Ag_5 on clean rutile TiO2(110), lowest-energy 3D or upright configuration | r2SCAN+rVV10 (remark: the heaped form may be barely stable, or a saddle; depends on the slab's thickness) | shortest Ag-Ag bond length in the cluster 2.61 Å | distance to the nearest surface O atom 2.33 Å | Q_Bader of the cluster 0.97 e | cluster-projected net spin moment, Hirshfeld scheme 0.0 Bohr magnetons | cluster–substrate binding energy excluding the relaxation of the detached cluster (positive = bound) 3.78 eV